formula, space group, method, remark, bulk over shear modulus, longitudinal sound speed [km/s], transverse sound speed [km/s], mean sound speed [km/s], Debye temperature [K], minimum lattice thermal conductivity [W/(m K)]
Al2Co7Y3, No. 166, r2SCAN, "metallic, and in good metals electrons carry most of the heat", 2.34, 5.23, 2.73, 3.05, 367, 0.97
C6H18ClN3O7S, P31c, r2SCAN+rVV10, -, 2.19, 5.25, 2.80, 3.12, 468, 1.5